Computed values

HSE06@PBE predicts that ordered AlP0.5As0.5 [P3m1, #156] (+3% biaxial strain in the (0001) plane) has a calculated band gap E_g of 2.08 eV.